Calculated properties

periclase (MgO), nearest-neighbor Na_Mg–Na_Mg pair, charge -1, spin 1/2, about C2v symmetry, nucleus: Na with 6 O at 2.21 to 2.30 Å, part of the defect, 2.3 Å from the atom with the most spin, mean of 2 alike by PBEsol on HSE06 geometries (remark: HSE06, which gave the structure, may spread the hole too far; the isotropic part lacks core polarization) => isotropic ²³Na HFCC -5.91 MHz, anisotropic ²³Na hyperfine constant b (A∥ = a + 2b) 1.83 MHz